Computed values

WSn3S4Se4, two-dimensional (2D) nanosheet by DFT (LDA) → electronic density of states near the Fermi level (within about 0.2 eV) 0.349 states/eV per atom
SrSiSb2 (P3m1) by DFT-PBEsol → E_form 0.05 eV per atom
MgZnO2 (P3m1), -2.25% biaxial strain in the (0001) plane by rigid-ion Morse (force field) → atomic volume 11.7 Å³ per atom
VTiSe2Te2, two-dimensional (2D) nanosheet, +2% in-plane biaxial strain by DFT (LDA) → calculated energy band gap 0.00 eV
Co4WMo (F-43m) by DFT-PBE (remark: doubtful) → magnetization M 0.30 Bohr magnetons per atom
Al2PtTi3Hf3 (Amm2) by DFT (LDA) → total DOS at the Fermi energy 0.991 states/eV per atom
In2ClI (P4/mmm) by DFT-PBE → lowest optical-branch frequency at the BZ center (negative for an imaginary mode) -55.51 cm-1
CuMnSb (I-4m2), +2% biaxial strain in the (100) plane by DFT-PBE → largest local spin magnetic moment μ_spin 3.953 μB, energy difference ΔE with respect to the unstrained lattice 5.982 meV atom⁻¹, average in-plane normal stress (+ tensile, − compressive) 2.434 GPa [experiment: unstrained CuMnSb (cubic, F-43m): ordered moment 3.9 μB (for Mn, 4.2 K)]
B6N5P (R3), -1.2% biaxial strain parallel to (0001) by HSE06@PBE → calculated direct gap E_g,dir 4.981 eV
Ti2ZrN3 (P-3m1), ordered, space group P3m1, 17% unlike pairs by vdW-DF-cx → E_form -2.20 eV per atom
CdHgTe2 (R3m) by DFT (LDA) (remark: doubtful) → electronic density of states near the Fermi level (within about 0.2 eV) 0.068 states/eV per atom
NiRu2Ge2Si (P3m1), under 9 GPa by DFT-PBEsol → electronic density of states near the Fermi level (within about 0.2 eV) 0.954 states/eV per atom